Computed values

InAlO3 [R3m]
functional: PBEsol
C33: 323.1 GPa
C44: 104.8 GPa
Poisson's ratio (Voigt–Reuss–Hill average): 0.305
v_L (polycrystal): 7.380 km/s
transverse elastic wave velocity in the polycrystal: 3.910 km/s
Debye temperature derived from elastic moduli: 587.1 K

K2AcLaSe4 [P2/m]
functional: r2SCAN+SOC
mean atomic volume: 33.5 Å3/atom

Pb4SSe2Te [P2/m, no. 10], biaxial ε_∥ = +0.8%, (001) plane
functional: PBEsol
mean atomic volume: 29.2 Å3/atom

Fe4RuNb [F-43m, no. 216]
functional: MACE-MPA-0 (machine-learned potential)
bulk modulus B_0: 153 GPa

Rh4As4Se3S [R3]
functional: PBEsol
v_L (polycrystal): 5.887 km/s
transverse elastic wave velocity in the polycrystal: 3.384 km/s
Debye temperature derived from elastic moduli: 435.5 K

CaPdCu2 [R3m]
functional: PBEsol
remark: without LO-TO splitting
top zone-centre optical mode: 243 1/cm

AuCuPd2 [P4/mmm, no. 123]
functional: WC
calculated band gap: 0.00 eV

Sn3Pt3ScLu2Li3 [Imm2, no. 44], fixed Li3Lu2ScPt3Ge3 cell
functional: r2SCAN
remark: without LO-TO splitting
top zone-centre optical mode: 411 1/cm

Hg6BeSe5Te2 [R3m, no. 160]
functional: SevenNet-l3i5 (machine-learned potential)
minimum optical phonon frequency ω_min at the Γ point (imaginary modes negative): 12.97 1/cm

GaZn2LiSr [Imm2, no. 44]
functional: PBEsol
DOS within ~0.2 eV of E_F: 0.549 states/eV per atom
Drude plasma energy ħω_p averaged over directions: 5.397 eV
⟨ρλ⟩ (orientational average): 11.75 10⁻¹⁶ Ω m²

V2TaSiC4 [P3m1, no. 156], biaxial ε_∥ = -1%, (10-10) plane
functional: r2SCAN+SOC
DOS within ~0.2 eV of E_F: 0.570 states/eV per atom
energy difference ΔE with respect to the unstrained lattice: 2.819 meV atom⁻¹
half-trace of the in-plane stress tensor (compression negative): -3.925 GPa

ScIr2Al3 [P6/mmm]
functional: PBEsol
calculated band gap: 0.00 eV

In2CuAgAu2 [C2, no. 5]
functional: LDA
DOS within ~0.2 eV of E_F: 0.256 states/eV per atom

ZnAg2SiO4 [Pc, no. 7], under uniaxial strain of +0.5% in the [001] direction
functional: r2SCAN
remark: without LO-TO splitting
top zone-centre optical mode: 929 1/cm

MoTaCN [Pmm2, no. 25]
functional: PBEsol
remark: doubtful
⟨ρλ⟩ (orientational average): 45.96 10⁻¹⁶ Ω m²

Zr2PtPdSi2 [P-6m2]
functional: r2SCAN
remark: doubtful: it relaxed to a cell whose proportions differ from the given one's by over 8%; without LO-TO splitting
top zone-centre optical mode: 387 1/cm